Simulation summary

- oxygen vacancy with an added nitrogen atom near the interface of amorphous HfO2 deposited on monolayer MoS2, d_int = 1.1 Å (in a-HfO2, from interface #1): r2SCAN+rVV10 (remark: one site in one model; the defect moves or rebonds away from this site; the same calculation in HSE06 missed its lab check) transition level above valence band of monolayer MoS2 (+3/+1) 0.16 eV
- oxygen vacancy with an added nitrogen atom near the interface of amorphous SiO2 deposited on monolayer MoS2, d_int = 1.8 Å (in a-SiO2, from interface #1): HSE06+D3(BJ) (remark: one site in one model; this method missed its lab check) transition level above valence band of monolayer MoS2 (0/-1) 1.01 eV
- S on O's site near the interface of amorphous Al2O3 on monolayer MoS2, 3.6 Å into the amorphous Al2O3 from interface 1, at a site bonded to 3 Al: TASK (remark: one site in one model; a metastable level in HSE06; includes a wider rearrangement of the stack; not converged with the cell's size; the same calculation in HSE06 missed its lab check) transition level above valence band of monolayer MoS2 (+2/+1) 0.71 eV